{"formula": "BaRh2P4O14", "sg": "P-1", "xc": "r2SCAN meta-GGA", "mh* along b [mₑ]": 2.0, "hole mass 8° off the c-axis [mₑ]": 8.6}
{"formula": "KNBr", "sg": "C2/m", "xc": "r2SCAN+rVV10", "hole effective mass perpendicular to the ab plane [mₑ]": 1.3, "mh* along b [mₑ]": 4.7, "a-axis hole effective mass [mₑ]": 5.7}
{"formula": "Er3O2F5", "sg": "Pnma", "xc": "r2SCAN meta-GGA", "a-axis hole effective mass [mₑ]": 0.85, "hole effective mass along the c axis [mₑ]": 20}
{"formula": "In5CuSe8", "sg": "P-42m", "xc": "r2SCAN+rVV10", "hole eff. mass (ab plane) [mₑ]": 1.1, "hole effective mass along the c axis [mₑ]": 9.3}
{"formula": "PdMgRbCl6", "sg": "C2", "xc": "r2SCAN+rVV10", "hole band mass in a direction inclined at 5° to [100] [mₑ]": 4.9, "mh* along b [mₑ]": 18}
{"formula": "C18H16ClN3O2", "sg": "P-1", "xc": "r2SCAN+rVV10", "hole mass 5° off the c-axis [mₑ]": 2.5, "hole band mass in a direction inclined at 6° to [100] [mₑ]": 13}
{"formula": "CsNpSn2Br8", "sg": "P-1", "xc": "r2SCAN+rVV10", "hole mass 3° off [1−10] [mₑ]": 1.9, "hole mass 5° off [110] [mₑ]": 34}
{"formula": "NaBaClF2", "sg": "P4mm", "xc": "r2SCAN meta-GGA", "hole eff. mass (ab plane) [mₑ]": 2.8}
{"formula": "Pb2TeO6", "sg": "P-31c", "xc": "r2SCAN meta-GGA", "hole eff. mass (ab plane) [mₑ]": 0.85, "hole effective mass along the c axis [mₑ]": 0.61}
{"formula": "TlGeRuO6", "sg": "P312", "xc": "r2SCAN meta-GGA", "hole eff. mass (ab plane) [mₑ]": 2.7, "hole effective mass along the c axis [mₑ]": 3.2}
{"formula": "TcAgCl4", "sg": "P-1", "xc": "r2SCAN+rVV10", "hole mass 23° off the c-axis [mₑ]": 4.4, "hole mass 19° off [11−1] [mₑ]": 5.7, "effective mass of holes at 24° to the b-axis [mₑ]": 13}
{"formula": "Pa2MnCdO8", "sg": "C2", "xc": "r2SCAN meta-GGA", "m* of holes at 5° from the normal to (001) [mₑ]": 1.7, "hole band mass in a direction inclined at 5° to [100] [mₑ]": 14, "mh* along b [mₑ]": 17}
{"formula": "Hg2Fr3Cl2F5", "sg": "I4/mmm", "xc": "r2SCAN+rVV10", "hole eff. mass (ab plane) [mₑ]": 1.8}
{"formula": "AgMgC2O6", "sg": "P-1", "xc": "r2SCAN meta-GGA", "hole band mass in a direction inclined at 2° to [100] [mₑ]": 1.6, "hole mass 27° off [01−1] [mₑ]": 9.0, "m* of holes at 18° from the normal to (001) [mₑ]": 44}
{"formula": "MnRb2SbF6", "sg": "I4/mmm", "xc": "r2SCAN+U", "hole eff. mass (ab plane) [mₑ]": 24, "hole effective mass along the c axis [mₑ]": 3.4}
{"formula": "KF2", "sg": "C2", "xc": "r2SCAN meta-GGA", "mh* along b [mₑ]": 5.8}
{"formula": "La2GeRuO8", "sg": "C2", "xc": "r2SCAN meta-GGA", "m* of holes at 3° from the normal to (001) [mₑ]": 3.3, "mh* along b [mₑ]": 12, "hole band mass in a direction inclined at 3° to [100] [mₑ]": 21}
{"formula": "PaAgCaS4", "sg": "Imma", "xc": "r2SCAN+rVV10", "mh* along b [mₑ]": 2.5, "a-axis hole effective mass [mₑ]": 3.2, "hole effective mass along the c axis [mₑ]": 3.6}
{"formula": "SnInICl2", "sg": "P1", "xc": "r2SCAN+rVV10", "hole eff. mass (8° from bc-plane normal) [mₑ]": 0.58, "hole mass 7° off [011] [mₑ]": 0.77, "hole mass 8° off [01−1] [mₑ]": 0.82}
{"formula": "PtGeTe", "sg": "Pca21", "xc": "r2SCAN meta-GGA", "mh* along b [mₑ]": 0.18, "a-axis hole effective mass [mₑ]": 0.20, "hole effective mass along the c axis [mₑ]": 0.46}
{"formula": "CdYIO6", "sg": "P-31c", "xc": "r2SCAN meta-GGA", "hole eff. mass (ab plane) [mₑ]": 6.4, "hole effective mass along the c axis [mₑ]": 3.0}
{"formula": "ZnHgCl2", "sg": "I4/mcm", "xc": "r2SCAN+rVV10", "hole eff. mass (ab plane) [mₑ]": 2.0, "hole effective mass along the c axis [mₑ]": 0.050}
{"formula": "SnMn2O4", "sg": "Imma", "xc": "r2SCAN+U", "a-axis hole effective mass [mₑ]": 0.98, "hole effective mass along the c axis [mₑ]": 32}
{"formula": "Re2La3O10", "sg": "C2/m", "xc": "r2SCAN meta-GGA", "hole eff. mass (18° from bc-plane normal) [mₑ]": 8.5, "mh* along b [mₑ]": 10, "hole mass 18° off the c-axis [mₑ]": 42}
{"formula": "VCs3O3S", "sg": "P21/m", "xc": "r2SCAN+rVV10", "mh* along b [mₑ]": 4.9, "hole band mass in a direction inclined at 2° to [100] [mₑ]": 11}
{"formula": "Al2BaTeO6", "sg": "C2/c", "xc": "r2SCAN meta-GGA", "m* of holes at 15° from the normal to (001) [mₑ]": 4.7, "mh* along b [mₑ]": 6.8, "hole band mass in a direction inclined at 15° to [100] [mₑ]": 9.8}
{"formula": "TlLi2NaF6", "sg": "R3", "xc": "r2SCAN meta-GGA", "hole eff. mass (ab plane) [mₑ]": 11, "hole effective mass along the c axis [mₑ]": 8.6}
{"formula": "C8H8OS2", "sg": "P-1", "xc": "r2SCAN+rVV10", "hole mass 21° off the c-axis [mₑ]": 3.7, "hole mass 23° off [01−1] [mₑ]": 4.3, "hole eff. mass (12° from bc-plane normal) [mₑ]": 8.3}
{"formula": "W2U11Li8Na2O44", "sg": "P-1", "xc": "r2SCAN meta-GGA", "hole band mass in a direction inclined at 2° to [100] [mₑ]": 3.9, "m* of holes at 11° from the normal to (001) [mₑ]": 7.0}
{"formula": "Ac4PdO7", "sg": "C2/m", "xc": "r2SCAN meta-GGA", "mh* along b [mₑ]": 1.3, "hole effective mass along the c axis [mₑ]": 3.3}
{"formula": "PaIBr2", "sg": "Imm2", "xc": "r2SCAN+rVV10", "a-axis hole effective mass [mₑ]": 19}
{"formula": "C4H4ClN3", "sg": "P21/c", "xc": "r2SCAN+rVV10", "hole band mass in a direction inclined at 23° to [100] [mₑ]": 5.9, "hole mass 16° off [101] [mₑ]": 13, "mh* along b [mₑ]": 37}